MnS2 [Pnnm] / DFT (r2SCAN) / local magnetic moment on Mn 3.49 Bohr magnetons / local magnetic moment on S -0.28 Bohr magnetons; vs experiment: MnS2 (Pa-3): ordered moment = 5 μB (for Mn, 4.2 K)
Cu₂NiMn₃O₈ [R-3m] / DFT (r2SCAN) / local magnetic moment on Cu -0.15 Bohr magnetons / local magnetic moment on Ni -1.57 Bohr magnetons / local magnetic moment on Mn 2.68 Bohr magnetons